Computed values

Within DFT (r2SCAN), the Al-Cu compound AlCu (I41/amd) is found to have an a of 3.686 angstrom, a c-axis lattice parameter of 7.761 angstrom, a volumetric mass density of 5.702 g/cm^3 and an average nearest-neighbor distance of 2.607 angstrom. In experiments on AlCu (body-centered orthorhombic), the density is 5.13 g/cm³.
wurtzite CdS (-2% strain applied along the [0001] axis) was studied in DFT (r2SCAN), where its a equals 4.192 angstrom, its c-axis lattice parameter equals 6.631 angstrom, its volumetric mass density equals 4.755 g/cm^3, its average nearest-neighbor distance equals 2.541 angstrom, its shortest S–neighbor distance in the first coordination shell equals 2.541 angstrom and its first-shell S bond distance (max.) equals 2.542 angstrom. When unstrained CdS (P63mc) is measured, a = 4.137, c = 6.716 Å (300 K) and the density is 4.87 g/cm³.